Computed values

SiO2 film on the Si(001) substrate in model 3, Si atom (bonded to 1 F at 1.58 Å and 3 O at 1.60 to 1.62 Å; bonded to the added F; 3.8 Å into the amorphous SiO2 from the interface) at an O dangling bond (backed by one Si) with F in place of the O (charge 0; 5.4 Å into the amorphous SiO2 from the interface) in a stack by HSE06 ΔSCF (remark: atoms' shifts narrowly missed their lab check; one small model of the interface; the frozen core made Si's shifts 12% too large in test molecules; includes this model's interface dipole) → ΔBE(Si 2p) vs. the interior mean of defect-free Si 4.42 eV
c-Si, Se–Se defect pair (Se_Si–Se_Si), charge +2, atom: Si with 3 Si at 2.32 to 2.36 Å and 1 Se at 2.39 Å, 2.4 Å from the defect by PBEsol ΔSCF on r²SCAN geometries (remark: such values missed their lab check; one k-point can split like atoms by about 0.3 eV; the frozen core may make Si's shifts 10 to 20% too large) → Si 2p XPS chemical shift relative to the defect-free host 1.15 eV